W substituting for one Ni atom at a depth of 0.3 Å in Ni/Si-terminated NiSi(111), off-site relaxation of W, indices for a cell with b < a < c | rev-vdW-DF2 (remark: this method missed its lab check on pure metals) | incorporation energy of W in place of Ni with respect to crystalline W and ferromagnetic crystalline Ni 1.94 eV | ΔE<sub>seg</sub> (this site minus the equivalent site at 4.0 Å depth) 0.03 eV
extra Pb atom in FSG dielectric (SiOF) (7% F), midgap Fermi level | r²SCAN+rVV10 on r²SCAN geometries (remark: not checked against measurements; the glass is a bond-switching model) | equilibrium charge state 1 e
zinc-blende AlP, Ge incorporated on the Al sublattice, q = +1 | GGA-PBEsol | separation between the germanium atom and each of its 4 nearest phosphorus atoms 2.36 Å | Ge–P bond-stretching stiffness for each of the 4 P atoms closest to Ge 6.7 eV/Å²
rutile GeO<sub>2</sub> in P4<sub>2</sub>/mnm, F incorporated on the O sublattice next to As incorporated on the Ge sublattice, q = 0 | r²SCAN | Bader partial charge q on one oxygen atom lying 2.1 Å from the defect center -1.26 e | Bader partial charge q on one germanium atom lying 2.3 Å from the defect center 2.61 e | average Bader charge of 2 O atoms 2.3 Å from the defect center -1.26 e | Bader partial charge q on one oxygen atom lying 2.5 Å from the defect center -1.27 e | Bader partial charge q on one germanium atom lying 2.6 Å from the defect center 2.60 e | average Bader charge of 2 O atoms 2.8 Å from the defect center -1.28 e
wurtzite AlN with 12.5% Li and 12.5% P on the cation sublattice, unstressed single-domain crystal, disorder represented by a single Al<sub>36</sub>Li<sub>6</sub>P<sub>6</sub>N<sub>48</sub> quasirandom cell | GGA-PBEsol (remark: the same calculation in r2SCAN+rVV10 missed its lab check) | 33 component of the piezoelectric strain tensor d 10.6 pm/V | 31 component of the piezoelectric strain tensor d -4.2 pm/V | 15 component of the piezoelectric strain tensor d -4.3 pm/V | d33,f piezo coefficient of a clamped thin film (c-axis direction) 7.12 pm/V
F_O defect in a-In-Ga-O (In/Ga = 1/5), O site, originally CN = 3 with r(O–Ga) = 1.85, 1.90, 1.91 Å | DD-PBE0 (remark: a learned potential made the glass; not checked against measurements; one site in one model) | reaction energy for filling the oxygen vacancy with ½F<sub>2</sub> (charge state 0 → +1, Fermi level at the CBM, negative if favorable) -3.28 eV | reaction energy for filling the oxygen vacancy with ½F<sub>2</sub> (charge state +2 → +1, Fermi level at the CBM, negative if favorable) -4.82 eV
the gas-phase reaction Al(Me-amd)Cl2 → Al(CH3)Cl2 + CH3NCNCH3, Me-amd: N,N'-dimethylacetamidinate | CCSD(T)//PBE0-D3(BJ) (remark: not checked against measurements) | ΔH<sub>rxn</sub> at 298 K 284.8 kJ/mol
gaseous BCl2(SH) | PBE0-D3(BJ) | permanent dipole moment 1.18 D | highest occupied molecular orbital (HOMO) energy -8.37 eV | computed HOMO-LUMO separation 6.94 eV | vibrational zero-point energy 43.5 kJ/mol | absolute entropy at 298 K (standard state) 311 J/(mol K) | harmonic IR peak position of the most intense band 977 cm^-1
LuPdAl in P-62m | PBEsol + Boltzmann transport (remark: the same calculation in r2SCAN missed its lab check; the lattice has imaginary phonons at 295 K in one or more functionals) | a-axis phonon-limited resistivity at 673 K 95.6 uOhm cm | c-axis phonon-limited resistivity at 673 K 40.3 uOhm cm | ρ<sub>ph</sub>,avg at 673 K (average over directions) 65.6 uOhm cm
Er-doped wurtzite GaN with Er on 8.33% of cation sites, zero external stress, random alloy modelled by one Ga<sub>44</sub>Er<sub>4</sub>N<sub>48</sub> SQS | GGA-PBEsol (remark: not checked against measurements) | ε<sub>⊥</sub>^S (static, E ⊥ c) 10.54 | clamped static relative permittivity along the c axis 12.01
the Σ17 (223)[1-10] symmetric tilt grain boundary in fcc Al | RPBE (remark: not checked against measurements) | work of separation 1.26 J/m2
InGaZnO<sub>4</sub> in the amorphous phase, O atom (bonded to 2 In, 1 Ga and 1 Zn; 3.27 Å from the defect) at an O vacancy (charge +2; the missing O was bonded to 3 In and 1 Ga; nearest metals In at 2.1 Å, Ga at 2.3 Å, In at 2.5 Å, In at 3.0 Å and Ga at 3.3 Å) | HSE06 on r²SCAN geometries (remark: such values missed their lab check; a learned potential made the glass; includes a lasting rearrangement of the glass) | ¹⁷O NMR quadrupolar coupling parameter C_Q -1.39 MHz
amorphous indium-gallium oxide (2:1 In:Ga), In atom (neighbours O at 2.07, 2.13, 2.19, 2.20 and 2.25 Å; H at 1.85 Å; nearest metal In at 3.13 Å; 1.85 Å from the defect) at interstitial H (charge -1; as H on metal; nearest metals In at 1.9 Å, Ga at 2.4 Å, In at 2.6 Å, Ga at 2.9 Å and In at 3.0 Å) | r²SCAN (remark: not checked against measurements; a learned potential made the glass; usually not the lowest form at this charge; without the cell's charged background, about 0.2 eV higher per unit of positive charge; with the core hole its sign may differ) | initial-state In 1s core-level shift (CLS) from the mean In binding energy in the defect-free film -0.55 eV | change in the atom's initial-state In 1s binding energy on introducing the defect -0.27 eV
the gas-phase dissociative electron attachment e⁻ + Ru(EtCp)Et(CO) → Ru(EtCp)Et⁻ + CO | PBE0-D3(BJ)//ωB97X-D3(BJ) (remark: not checked against measurements) | thermodynamic energy threshold E<sub>thr</sub> at 0 K 1.97 eV
Pca2₁ HfO<sub>2</sub> with 3.12% Ba on cation sites, compensated by vacancies on 1.56% of O sites, stress-free, one Hf<sub>31</sub>BaO<sub>63</sub> SQS, homogeneous ferroelectric reversal, oxygen shifting across the cation planes via the Pbcm phase | GGA-PBEsol (remark: the same calculation in r2SCAN+rVV10 missed its lab check; real films switch at far lower fields) | E<sub>c</sub> (intrinsic, max. path slope, forward) 20.1 MV/cm | homogeneous-switching coercive field from the path's steepest slope, backward 18.7 MV/cm
Cu substituting for one Co atom at a depth of 0.9 Å in Co/Si-terminated CoSi(100) | rev-vdW-DF2 | h_Cu above the clean-surface top atomic plane -0.65 Å | deviation of the copper atom from the regular lattice position 0.22 Å | nearest-neighbor Cu–Si distance 2.38 Å | nearest-neighbor Cu–Co distance 2.64 Å | Bader charge of the copper atom -0.08 e | Δr<sub>max</sub> (host atoms) 0.24 Å